| Formula | Space group | Functional | R(450 nm) [%] | R(550 nm) [%] | R(633 nm) [%] | R(650 nm) [%] |
|---|---|---|---|---|---|---|
| Ca₂PtZn₃Ge₄ | P-4m2 | r²SCAN | 51 | 50 | 54 | 56 |
| Y₂Pd₅Ge₂ | P4/mmm | r²SCAN | 52 | 58 | 66 | 65 |
| Ni₅PdZn₆ | Cmmm | r²SCAN | 45 | 58 | 61 | 61 |
| Ti₂WSi₂ | P4/mbm | r²SCAN | 47 | 49 | 49 | 50 |
| Mg₅CuAu₄ | P4/mmm | r²SCAN | 87 | 87 | 86 | 86 |
| Ti₄Ta₂Nb₂Mo | P-1 | r²SCAN | 50 | 49 | 56 | 57 |
| YNi₄Ga | P-6m2 | r²SCAN | 55 | 61 | 65 | 65 |
| CaCu4As2 | P42/mnm | r²SCAN | 46 | 52 | 51 | 51 |